crystal  case  theory  remark  result
α-cristobalite SiO2(101) terminated by 4.9 non-geminal single silanol groups per nm²  reaction O-HfI3* + NH3 → O-HfI2(NH2)* + HI (co-reactant's ligand exchange; following O-H* + HfI4 → O-HfI3* + HI; the grafted Hf is bonded to one O and one OH of the surface), 1.63 nm² supercell  transition-state theory on ωB97M-V//r²SCAN+rVV10  r2SCAN+rVV10 missed its lab check on barriers; a lower path may exist; the products lie above the transition state  log10 of the rate of crossing the barrier in s⁻¹ (from the gas at 1 Torr, per free site, 300 °C) -4.0; log10 of the rate of crossing the barrier in s⁻¹ (from the gas at 1 Torr, per free site, 400 °C) -3.1; log10 of the rate constant of crossing the barrier in s⁻¹ (from the adsorbed state, 100 °C) -11.4; log10 of the rate constant of crossing the barrier in s⁻¹ (from the adsorbed state, 200 °C) -6.3; log10 of the rate constant of crossing the barrier in s⁻¹ (from the adsorbed state, 300 °C) -3.0; log10 of the rate constant of crossing the barrier in s⁻¹ (from the adsorbed state, 400 °C) -0.7
non-crystalline InGaZnO4 formed by cooling at 270 kelvin per picosecond  Zn atom (bonded to 4 O; 3.87 Å from the defect) at an O vacancy holding one H (charge +1; as H on metal; the missing O was bonded to 2 In and 2 Ga; nearest metals Ga at 1.9 Å, In at 2.2 Å, Ga at 2.6 Å, In at 2.8 Å and In at 3.5 Å)  r²SCAN  not checked against measurements; a learned potential made the glass; without the cell's charged background, about 0.2 eV higher per unit of positive charge; with the core hole its sign may differ  initial-state Zn 1s binding-energy shift (relative to its element's mean in the defect-free film) 0.51 eV; initial-state Zn 1s binding-energy shift (relative to the same atom without the defect) -0.08 eV